Simulation summary

With r2SCAN meta-GGA, we obtain for orthorhombic Li₂AgGeF₈ (Cmmm, No. 65) a main component V_zz of the EFG tensor at Li of -0.051 ×10²¹ V/m², a quadrupole asymmetry parameter for lithium of 0.02, an abs(C_Q) for Li of 0.049 MHz, a highest pure quadrupole resonance frequency of lithium of 0.025 MHz, a main component V_zz of the EFG tensor at Ag of 12.1 ×10²¹ V/m² and a quadrupole asymmetry parameter for silver of 0.37.